Computed values

Calculations on HBr adsorbed on Mo(110) precovered with 3.6 Br per nm² (1.12 nm² cell) with rev-vdW-DF2 yield a shortest Br-Mo distance (adsorbate Br, surface Mo) of 2.73 Å and an internal Br-H bond length of the adsorbate of 1.51 Å.